Simulation summary

gaseous POI2 (name: diiodooxophosphorus) was studied in binary-encounter-Bethe (BEB) theory on G0W0 levels//ωB97X-D3(BJ) (remark: not checked against measurements), where its electron-impact ionization rate coefficient (Maxwellian electrons, kT = 2 eV) equals 6.1e-16 m³/s, its electron-impact ionization rate coefficient (Maxwellian electrons, kT = 3 eV) equals 4.6e-15 m³/s, its electron-impact ionization rate coefficient (Maxwellian electrons, kT = 5 eV) equals 2.7e-14 m³/s and its electron-impact ionization rate coefficient (Maxwellian electrons, kT = 10 eV) equals 1.2e-13 m³/s.
Within binary-encounter-Bethe (BEB) theory on G0W0 levels//ωB97X-D3(BJ), gaseous SrF2 (name: strontium difluoride) (remark: not checked against measurements) is found to have an electron-impact ionization rate coefficient (Maxwellian electrons, kT = 2 eV) of 1e-16 m³/s, an electron-impact ionization rate coefficient (Maxwellian electrons, kT = 3 eV) of 1e-15 m³/s, an electron-impact ionization rate coefficient (Maxwellian electrons, kT = 5 eV) of 7.3e-15 m³/s and an electron-impact ionization rate coefficient (Maxwellian electrons, kT = 10 eV) of 3.9e-14 m³/s.